Simulation summary

HISS gives a (001)-oriented orthorhombic dilithium peroxide surface (space group Pnma) (9.2-Å-thick slab) an E_vac − E_VBM of 5.67 eV.
r2SCAN+rVV10 gives the V_P^× defect (site 1 of 6) in monoclinic B2 Ga1 P3 (space group Cm) (vs. pure elements, 24 atoms/cell) (remark: doubtful: the cell, or its vacuum, may be too small for this result) a formation energy E_f of 4.38 eV.
DFT-r2SCAN gives monoclinic intermetallic V6W5Mo (space group C2/m) a DOS within ~0.4 eV of E_F of 0.877 states/eV per atom.
DFT-HSE06 predicts that monoclinic Cd1 I1 Sb1 Se2 (space group C2/m) has a calculated energy band gap of 1.75 eV.
MS0 gives the In_Pb defect in cubic PbNbO3 (lead niobium oxide) (space group Pm-3m) (with 25% indium) a DOS within ~0.4 eV of E_F of 0.295 states/eV per atom.
DD-r2SCANH gives hexagonal SnZnS2 (tin zinc sulfide) (space group P6_3mc) a calculated maximum gap around the Fermi energy of 1.230 eV and a calculated occupied-unoccupied gap of 1.230 eV.
HISS predicts that a (010)-oriented orthorhombic intermetallic Sc6NiZn5 surface (space group Cmmm) (6.9-Å-thick slab) has a calculated energy band gap of 0.00 eV.
r2SCAN+rVV10 predicts that the Mn_Sb defect in rhombohedral S1 Sb3 Te4 Y8 (space group R-3m) (site fraction 1/6) has a DOS within ~0.4 eV of E_F of 0.461 states/eV per atom.